Calculated properties

* OH-terminated m-ZrO2(-111) (4.5 bridging OH nm⁻²), surface Zr atom (bonded to 6 O, and to F of the adsorbate; 1.4 Å below the adsorbate-free surface's top heavy atom; one of 2 alike) beside reacted F2 (split into 2 × F (on Zr)), coverage = 0.75/nm2: HSE06 ΔSCF on r²SCAN+rVV10 geometries (remark: its lab check passed, but had no case like this; its calibration, in a metal, may not carry over; other products may be lower; less sure for a transition metal in a compound) Zr 3d5/2 binding energy (referenced to the vacuum level of the adsorbate-free surface, calibrated to one measured line) 186.33 eV